Al3Pd12Nb (No. 123) / SevenNet-0 (machine-learned potential) / polycrystalline shear modulus in the Voigt-Reuss-Hill approximation: 37.42 GPa / isotropic Young's modulus in the Voigt–Reuss–Hill (VRH) scheme: 104.1 GPa / c11: 193.2 GPa / c12: 145.4 GPa / c13: 141.6 GPa / c33: 190.1 GPa